DFT results

Within optB88-vdW//rev-vdW-DF2, the elementary step CH3CH2CH* + * → CH3CH2C* + H* on Mo(321) (remark: not checked against measurements) is found to have a reaction energy at infinite separation of the adsorbed species of -0.78 eV.

The reaction butanal → C4H7O* + H* (by C-H scission) on bare Ru(0001) (1.01 nm² cell) was studied in optB88-vdW//r2SCAN+rVV10 (remark: not checked against measurements), where its reaction energy to the adsorbed products relative to the separated reactants (annealed surface) equals -1.74 eV.

Within optB88-vdW//r2SCAN+rVV10, the reaction Hf(NEtMe)4 → Hf(NEtMe)3* + NEtMe* (with further changes of bonds, opening one of the surface's Si-O bonds; Hf(NEtMe)4 = tetrakis(ethylmethylamido)hafnium) on SiO2 (amorphous, dried, strained exposed Si, 1.4 free OH/nm²) (1.45 nm² periodic slab model) (remark: not checked against measurements; one patch of a glass that a learned potential made; other bonds change too; the slab has a lower form) is found to have a reaction energy to the adsorbed products relative to the separated reactants (annealed surface) of -6.07 eV.